Calculations on ordered RbAlSe1.5S0.5 (space group Pm, #6) with PET-MAD-S 1.6 (machine-learned potential) yield an energy of mixing from RbAlS2 and RbAlSe2 in the Ama2 structure of -2.553 meV/atom. With DFT (PBEsol), we obtain for ordered RbAlSe0.5S1.5 (space group Pm, #6) an energy of mixing from RbAlS2 and RbAlSe2 in the Ama2 structure of -1.575 meV/atom.